DFT results

| compound | symmetry | method | remark | result |
|---|---|---|---|---|
| Pu2O5 | C2/c | r2SCAN+U | - | largest sphere-integrated spin magnetic moment 2.75 μ_B; stabilization energy of the best altermagnetic state over the best competing magnetic state -16 meV per magnetic atom |
| YPd4In intermetallic | F-43m | r2SCAN meta-GGA | - | number of 5p electrons per indium atom in filled states 1.9; In 5p-band center vs. EF (occupied states) -3.48 eV |
| scandium nickel germanide Sc6NiGe2 | P-62m | r2SCAN meta-GGA | - | μ_Ni 0.18 μ_B; μ_Ge -0.05 μ_B |
| cesium potassium plutonium chloride CsKPuCl6 | P-31c | HSE06 hybrid DFT | - | theoretical minimum direct band gap 2.96 eV |
| MgCoNiIn intermetallic | F-43m | r2SCAN meta-GGA | metallic, and in good metals electrons carry most of the heat | B/G ratio 1.71; longitudinal sound velocity vL 5.13 km s⁻¹; transverse sound velocity 2.94 km s⁻¹; Debye sound velocity vD 3.26 km s⁻¹; characteristic Debye temperature Θ 398 K; glass limit of κ_lat 1.0 W/m-K |
| B2Ca2FeO6 | C2/m | HSE06 hybrid DFT | - | theoretical minimum direct band gap 3.80 eV |
| strontium scandium oxide SrSc2O4 | C2/c | HSE06 hybrid DFT | - | theoretical band-gap energy 5.82 eV |
| La2MgBi intermetallic | P4/mmm | r2SCAN+rVV10 | - | theoretical fundamental gap including spin–orbit effects 0.00 eV |
| manganese tin oxide Mn4SnO8 | C2/m | r2SCAN+U | - | minimum Mn–O interatomic distance 1.87 Å; minimum Sn–O interatomic distance 2.02 Å |
| Ge4LuN7Sr | P63mc | r2SCAN shifted to the HSE06 gap | - | real part of the refractive index at 589 nm with the electric field perpendicular to c 2.30; refractive index for 589 nm light polarised parallel to the c-axis 2.32 |
| Mg5Rh2AgBi2 intermetallic | P4/mbm | r2SCAN meta-GGA | - | ρ × λ (worst axis) 21.2 ×10⁻¹⁶ Ω m² |
| Mg4Ag5Ga2 | C2/m | r2SCAN meta-GGA | - | unscreened plasma energy of the conduction electrons 6.18 eV; smallest principal Drude plasma energy ħω_p 5.95 eV; ħω of the lowest plasmon 10.15 eV; quasi-static Q_LSPR (−ε1/ε2) at 633 nm 0.69; total solar absorptance of an opaque surface 24 %; visible light transmission (VLT) through a 10 nm film 19 % |